Mo(N(CH3)2)4 adsorbed on Mo(110) precovered with 11.4 H per nm², 1.75 nm² of surface per periodic cell by r²SCAN+rVV10//rev-vdW-DF2 (remark: the same calculation in rev-vdW-DF2 missed its lab check on clean surfaces; an adsorbed state may be short-lived) -> change in adsorption energy from the clean surface (positive if weaker) 1.10 eV